DFT results

r2SCAN gives a Ga atom (bonded to 4 O; 3.81 Å from the defect) at interstitial H (charge -1; as H on metal; nearest metals Zn at 1.7 Å, Ga at 1.7 Å, Zn at 3.1 Å, Ga at 3.2 Å and Zn at 3.2 Å) in amorphous Ga-Zn oxide (Ga:Zn = 5:1) (remark: such values missed their lab check; a learned potential made the glass; usually not the lowest form at this charge; includes a lasting rearrangement of the glass) a NQCC C_Q for Ga-71 of 27.4 MHz and an EFG asymmetry parameter η of 0.41. scalar-relativistic r2SCAN predicts that a neutral As atom interacting with a neutral Rb atom in vacuum (lowest-energy spin-unrestricted solution found) has a spin-squared expectation value ⟨S²⟩ at 2.2 Å of 0.00, a spin-squared expectation value ⟨S²⟩ at 2.4 Å of 2.01, a spin-squared expectation value ⟨S²⟩ at 2.6 Å of 2.01 and a spin-squared expectation value ⟨S²⟩ at 2.8 Å of 2.01. LAK on r2SCAN geometries gives an O atom (bonded to 1 In, 1 Ga and 2 Zn; 3.53 Å from the defect) at an O vacancy holding one H (charge +1; as H on metal; the missing O was bonded to 1 In, 1 Ga and 1 Zn; nearest metals Ga at 2.0 Å, Zn at 2.0 Å, In at 2.5 Å, Zn at 3.2 Å and In at 3.4 Å) in amorphous InGaZnO4 (remark: such values missed their lab check; a learned potential made the glass) an oxygen-17 quadrupolar coupling C_Q of -2.03 MHz. r2SCAN gives interstitial O in a stack of amorphous ZrO2 between TiN(001) electrodes with 5.2 more O per nm² (1.9 Å from the electrode's outer plane at interface 1, 8.6×10¹³ per cm²) (remark: one site in one model; only its sign was checked against measurements) a ΔSBH for electrons (positive = increase in effective work function) of 0.07 eV. r2SCAN predicts that amorphous indium tin oxide with In:Sn = 5:1 (remark: a learned potential made the glass; not checked against measurements) has a share of linked metal-oxygen polyhedra that share a corner of 68 %, a share of linked metal-oxygen polyhedra that share an edge of 30 % and a share of linked metal-oxygen polyhedra that share a face of 1 %. r2SCAN+rVV10 predicts that an N atom (in N2; bonded to N, and to 3 W of the surface; one of 2 alike) of reacted N2O (split into N2 (on W) and O (on W)) on bare W(110) (coverage 0.88 per nm²) (remark: other products may be lower) has an internuclear distance of the nitrogen-nitrogen bond of 1.33 angstrom, a shortest N–W_surf bond distance of 2.09 angstrom, a largest N(adsorbate)–W(surface) bond distance of 2.22 angstrom and a vertical offset Δz from the highest non-H atom of the pre-adsorption surface of 1.4 angstrom. r2SCAN+rVV10 predicts that (Y, Ta)-codoped t-Hf0.5Zr0.5O2 (P42/nmc) with dopants on 12.5% and 12.5% of cation sites, respectively (cell and ions relaxed to zero stress, single Hf12Zr12Y4Ta4O64 SQS cell) has an ECN of Y of 7.7, a mean bond distance of Y to its bonded neighbours of 2.312 angstrom, an ECN of Hf of 6.8, a mean bond distance of Hf to its bonded neighbours of 2.147 angstrom, an ECN of Zr of 6.6 and a mean bond distance of Zr to its bonded neighbours of 2.149 angstrom. LAK with a full core hole on r2SCAN geometries predicts that an O atom (neighbours Zn at 2.03 Å (which has 4 O), In at 2.09 Å (5 O), In at 2.12 Å (5 O), In at 2.34 Å (6 O); 2.43 Å from the defect) at an O vacancy (charge +2; the missing O was bonded to 2 In and 2 Zn; nearest metals In at 2.4 Å, Zn at 2.7 Å, In at 2.8 Å, Zn at 3.2 Å and In at 3.6 Å) in amorphous mixed oxide of indium, gallium and zinc in the atomic proportions 2:1:2 (convolved with a 1 eV broadening function, energies calibrated on the observed peak of ZnO) (remark: such values missed their lab check; a learned potential made the glass; includes a lasting rearrangement of the glass) has an oxygen K-edge XAS onset (0.25 Mb cross-section threshold) of 531.58 eV, an O K-edge XAS centroid (528–548 eV) of 538.29 eV, a 1st peak energy in O K-XANES (of 2 peaks) of 534.7 eV and an E_peak (O K-edge XAS, 2nd of 2 peaks) of 537.2 eV. RPBE//r2SCAN+rVV10 predicts that the reaction SiMe3* → SiMe2* + Me* (further dissociation; following SiMe3(NMe2) → SiMe3* + NMe2*; the grafted Si is bonded to one Al of the surface) on clean (111) surface of Al (lateral cell area of 1.10 nm²) (remark: not checked against measurements; the initial surface has a lower form) has a reaction energy of 0.24 eV. HSE06 predicts that an O vacancy (charge +1; the missing O was bonded to 2 In and 1 Ga; nearest metals Ga at 1.7 Å, In at 2.0 Å, In at 2.3 Å, Ga at 3.4 Å and Ga at 3.4 Å) in a-InGaO (In:Ga = 1:2) (remark: not checked against measurements; a learned potential made the glass) has a ΔE vs. the mean of the q+1 and q−1 charge states (state q never stable if ΔE > 0) of 0.45 eV. HSE06+rVV10 on r2SCAN+rVV10 geometries gives one Zn atom on free-standing monolayer 1H-MoSe2 with two neighbouring empty Se columns (remark: the same calculation in r2SCAN+rVV10 missed its lab check) a binding energy at the global-minimum site with respect to the free atom, positive if bound of 1.91 eV, a transition-state energy for penetration relative to the free atom of -1.61 eV, an energy change from an adatom on the pristine sheet to the most stable site of -1.68 eV and an energy change from an adatom on the pristine sheet to the transition state for crossing the sheet of -1.38 eV. r2SCAN+rVV10//rev-vdW-DF2 gives Sc(CH3NC(CH3)NCH2)(Me-amd) adsorbed on Sc/Si-terminated ScSi(010) (axes c < a < b) (Me-amd: N,N'-dimethylacetamidinate) (remark: the same calculation in rev-vdW-DF2 missed its lab check) a formation energy referenced to solid Sc and gas-phase CH4, NH3 and H2 of 4.57 eV. r2SCAN+rVV10 predicts that SiMe3F adsorbed on β-Si3N4(0001) with 6.0 NH2 and 6.0 NH per nm² (coverage 0.67 per nm², intact) has a deformation energy of the surface of 0.01 eV, a distortion energy of the adsorbate, E_dist,ads of 0.01 eV, an interaction energy (E_int) of the distorted fragments, adsorbate and surface of -0.45 eV and a ΔEc,nl on adsorption (nonlocal dispersion term) of -0.27 eV. ωB97M-V//r2SCAN+rVV10 gives the reaction Al(acac)* + 2 F* → Al vacancy + AlF2(acac)(g) at a top Al atom (originally bonded to 3 F and 3 O) on fluorinated α-Al2O3(0001) with 10.2×10¹⁴ F/cm² (surface: rebuilt, cell area: 1.37 nm²) (remark: not checked against measurements; the starting site has a lower form; the surface has many rebuilt forms, and lower ones may exist) a ΔE_des of the etch product of 5.14 eV. r2SCAN+rVV10 gives Si:ZrO2 in the antipolar Pbca phase, 3.12 cation% Si (cell and ions relaxed to zero stress, single Zr31SiO64 SQS cell) an average QTAIM atomic charge of Si of 3.27 e, an average QTAIM atomic charge of Zr of 2.69 e and an average QTAIM atomic charge of O of -1.35 e. harmonic transition-state theory on optB88-vdW//rev-vdW-DF2 gives TaBr* → Ta* + Br* on Al-terminated Al3Ta(110) (remark: the same calculation in rev-vdW-DF2 missed its lab check on barriers) a log10 of the forward rate coefficient in s⁻¹ at 200 °C of 3.3, a log10 of the forward rate coefficient in s⁻¹ at 300 °C of 4.9, a log10 of the forward rate coefficient in s⁻¹ at 400 °C of 6.0 and a base-10 logarithm of the per-site reverse rate constant in s⁻¹ at 300 °C and unit coverages of 10.9. scalar-relativistic LDA predicts that a neutral H atom interacting with a neutral Mn atom in vacuum (collision: head-on, energy: CM frame, electronic state: lowest found) (remark: not checked against measurements) has an apsis of the collision at 1 eV of 1.064 angstrom, an apsis of the collision at 3 eV of 0.980 angstrom, an apsis of the collision at 10 eV of 0.817 angstrom, an apsis of the collision at 30 eV of 0.626 angstrom, an apsis of the collision at 100 eV of 0.4309 angstrom and an apsis of the collision at 300 eV of 0.2823 angstrom. HSEsol gives the complex formed by a native oxygen interstitial and a native oxygen interstitial in bixbyite In2O3 (most stable configuration of each charge state) (remark: not checked against measurements) a relaxation volume of the defect with charge +1, electron chemical potential at the VBM of 17.2 Å^3 and a relaxation volume in charge state +1 with the Fermi level at the conduction band minimum of 22.7 Å^3. HSE06 predicts that a Si dangling bond (backed by three Si, a model of the Pb1 centre) near the interface of SiO2 on Si(001) (model 2) (1.1 Å into the Si from interface 2, Fermi level at the VBM of Si, against H2 molecules) (remark: one site in one model; not checked against measurements) has a defect formation energy from the H-passivated site, charge state +1 of 0.98 eV, a defect formation energy from the H-passivated site, charge state 0 of 1.04 eV and a defect formation energy from the H-passivated site, charge state -1 of 2.16 eV. r2SCAN gives a Zn atom (bonded to 5 O; 2.76 Å from the defect) at interstitial H (charge +1; as a hydroxyl; nearest metals Zn at 2.2 Å, Zn at 2.3 Å, In at 2.4 Å, Zn at 2.8 Å and In at 2.9 Å) in a-InZnO (In:Zn = 1:1) (remark: such values missed their lab check; a learned potential made the glass) a ⁶⁷Zn quadrupole coupling C_Q (eQV_zz/h) of -10.6 MHz and an EFG asymmetry parameter η of 0.88. a collision-limit estimate on PBE0-D3(BJ) predicts that the gas-phase reaction [GaEtCl2]2 → 2 GaEtCl2 (remark: not checked against measurements) has a maximum possible log10 k∞ at 200 °C, k∞ in s⁻¹ of 8.0, a maximum possible log10 k∞ at 300 °C, k∞ in s⁻¹ of 10.1 and a maximum possible log10 k∞ at 400 °C, k∞ in s⁻¹ of 11.5. PBEsol ΔSCF on r2SCAN geometries predicts that a gold substitutional on silicon in α-quartz SiO2 [P3221] (charge -1, atom: Au with 4 O at 1.94 to 1.96 Å, part of the defect) (remark: such values missed their lab check, which had only other elements; the frozen core may make Au's shifts too large; less sure, as charge may have moved towards the hole) has an Au 4f binding energy minus that of gold substituting for silicon in charge state -3 of 5.18 eV. HSE06 gives H at an interstitial site in amorphous In-Ga-Zn oxide (In:Ga:Zn = 1:1:2 at. ratio) (average of 8 sites, each surrounded by 1 In + 1 Zn) (remark: a learned potential made the glass; probably too shallow; leaves out levels buried in the valence band) an ε_occ(H) − E_CBM, q = -1 of -1.97 eV. r2SCAN-D4/SMD//B3LYP-D4 with no outer waters and a literature proton hydration energy gives the aqueous equilibrium [In(SO4)(H2O)5]⁺ ⇌ [In(SO4)(OH)(H2O)4] + H⁺ (ligand, in any protonation state: sulfate) (remark: the same calculation in ωB97M-V/SMD missed its lab check; the method's mean absolute error on like measurements is 4.0 log units) a pKa value at 25 °C of 1.5.